Calculated properties

With HSE06, we obtain for Ca2BeF6 [C2] a ΔH_f of -3.8 eV/atom. Calculations on CrB-type VB with r²SCAN yield a shear elastic modulus of 247 GPa and an elastic modulus of 577 GPa. Calculations on Th3SnN [Pm-3m] with r²SCAN yield a shear elastic modulus of 35 GPa and an elastic modulus of 94 GPa. Calculations on GeBr2 [P-3m1] with r2SCAN+rVV10 yield a ΔH_f of -0.5 eV/atom. With r2SCAN+rVV10, we obtain for BeBrF [P21/c] a volume per atom of 20 Å^3/atom. Calculations on TiAl [Pmma] with r²SCAN yield a net magnetization of 0.0 μB/atom. Calculations on CdGaAlTe4 [I-4] with r²SCAN yield a ΔH_f of -0.5 eV/atom. With r2SCAN+rVV10, we obtain for Cs2Ba3Cu2Sb2S10 [C2/m] a ρ_calc of 4.55 g/cm3, an energy relative to competing phases of -11 meV per atom and a cohesive energy E_c of 4.05 eV/atom.